UCoGe [Pnma] | r2SCAN | volume 17.6 Å³ per atom
ThMgAl [P-62m] | r2SCAN | volume 25.0 Å³ per atom